Al(CH$_{3}$)BrCl adsorbed on Al-terminated γ-TiAl(110) by rev-vdW-DF2 -> vibrational zero-point energy change accompanying adsorption 0 eV, q$_{ads}$ (Bader) -1.06 e, work function change upon adsorption at one adsorbate per 1.37 nm² 0.42 eV, ω$_{max}$ of the adsorbate (harmonic) 3006 1/cm
CH$_{3}$/Ir(111) by rev-vdW-DF2 -> vibrational zero-point energy change accompanying adsorption 0.15 eV, q$_{ads}$ (Bader) -0.10 e, work function change upon adsorption at one adsorbate per 1.03 nm² -0.20 eV, ω$_{max}$ of the adsorbate (harmonic) 3028 1/cm
cyclopentadiene/Mo(110) adsorption system by rev-vdW-DF2 -> vibrational zero-point energy change accompanying adsorption -0.04 eV, q$_{ads}$ (Bader) -0.83 e, work function change upon adsorption at one adsorbate per 1.12 nm² -0.67 eV, ω$_{max}$ of the adsorbate (harmonic) 3046 1/cm
WOBr$_{2}$/W(110) by rev-vdW-DF2 (remark: some starts fell apart, so it may be short-lived) -> vibrational zero-point energy change accompanying adsorption 0.02 eV, q$_{ads}$ (Bader) -1.41 e, work function change upon adsorption at one adsorbate per 1.14 nm² -0.21 eV, ω$_{max}$ of the adsorbate (harmonic) 480 1/cm
CH3NH2 adsorbed on Al-terminated Al3Ta(110) by rev-vdW-DF2 -> vibrational zero-point energy change accompanying adsorption 0.08 eV, q$_{ads}$ (Bader) -0.08 e, work function change upon adsorption at one adsorbate per 1.4 nm² -0.71 eV, ω$_{max}$ of the adsorbate (harmonic) 3375 1/cm
dmbd adsorbed on Ru(10-11), dmbd: 2,3-dimethylbutadiene by rev-vdW-DF2 -> vibrational zero-point energy change accompanying adsorption -0.05 eV, q$_{ads}$ (Bader) -0.43 e, work function change upon adsorption at one adsorbate per 0.93 nm² -0.98 eV, ω$_{max}$ of the adsorbate (harmonic) 3044 1/cm
Al(CH3CH(CH2)CH3)2I adsorbed on Al-terminated Al3Ti(110) by rev-vdW-DF2 (remark: some starts fell apart, so it may be short-lived) -> vibrational zero-point energy change accompanying adsorption 0 eV, q$_{ads}$ (Bader) -0.95 e, work function change upon adsorption at one adsorbate per 1.87 nm² -0.08 eV, ω$_{max}$ of the adsorbate (harmonic) 3003 1/cm
SiF$_{3}$I on δ-Ni$_{2}$Si(100), Ni-terminated, in the b < a < c axis setting by rev-vdW-DF2 -> vibrational zero-point energy change accompanying adsorption 0.01 eV, q$_{ads}$ (Bader) 0.05 e, work function change upon adsorption at one adsorbate per 1.05 nm² -0.48 eV, ω$_{max}$ of the adsorbate (harmonic) 954 1/cm
adsorbed SiBr$_{2}$Cl$_{2}$ on Si–Ti-terminated C54-TiSi$_{2}$(131) (lattice constants ordered a < b < c) by rev-vdW-DF2 (remark: some starts fell apart, so it may be short-lived) -> vibrational zero-point energy change accompanying adsorption 0 eV, q$_{ads}$ (Bader) -0.20 e, work function change upon adsorption at one adsorbate per 1.11 nm² -0.46 eV, ω$_{max}$ of the adsorbate (harmonic) 485 1/cm
CH3 adsorbed on Al-terminated θ-CuAl2(001) by rev-vdW-DF2 -> vibrational zero-point energy change accompanying adsorption 0.13 eV, q$_{ads}$ (Bader) -0.72 e, work function change upon adsorption at one adsorbate per 1.46 nm² 0.09 eV, ω$_{max}$ of the adsorbate (harmonic) 3010 1/cm
SiH3CH3 adsorbed on Si-terminated MnP-type RhSi(011) (axes b < a < c) by rev-vdW-DF2 -> vibrational zero-point energy change accompanying adsorption 0.01 eV, q$_{ads}$ (Bader) 0.06 e, work function change upon adsorption at one adsorbate per 1.58 nm² -0.17 eV, ω$_{max}$ of the adsorbate (harmonic) 3019 1/cm
BH$_{2}$OC(CH$_{3}$)(CHC(CH$_{3}$)(O)) adsorbate on Rh(111) by rev-vdW-DF2 (remark: some starts fell apart, so it may be short-lived) -> vibrational zero-point energy change accompanying adsorption -0.2 eV, q$_{ads}$ (Bader) -0.50 e, work function change upon adsorption at one adsorbate per 1.01 nm² -0.75 eV, ω$_{max}$ of the adsorbate (harmonic) 3040 1/cm